Calculated properties

Cr2 N3 W2 (space group No. 164) by DFT-r2SCAN → magnetic moment per atom 0.00 μB/atom